Within r²SCAN+rVV10, a Ti atom (in Cl2Ti; bonded to 2 Cl, and to 4 W of the surface) of reacted TiCl4 (split into Cl2Ti (on W) and 2 × Cl (on W)) on clean W(110) surface (coverage 0.88 per nm²) (remark: other products may be lower) is found to have a shortest Ti–Cl bond of 2.33 Å, a longest Ti–Cl bond of 2.34 Å, a shortest adsorbate–surface Ti–W distance of 2.63 Å, a max. Ti-W bond length (adsorbate-substrate) of 3.02 Å and a vertical distance above the highest heavy atom of the adsorbate-free surface of 2.1 Å. A Ti atom (bonded to 4 Cl, and to 2 N of the surface) of intact adsorbed TiCl4 on pristine AlN(10-10) (coverage 1.08 per nm²) was studied in r²SCAN+rVV10 (remark: partly dissociated, with a bond stretched by over 18%), where its shortest Ti–Cl bond equals 2.57 Å, its longest Ti–Cl bond equals 2.62 Å, its interatomic distance of the Ti-N bond (adsorbate to substrate) equals 1.94 Å and its vertical distance above the highest heavy atom of the adsorbate-free surface equals 1.4 Å.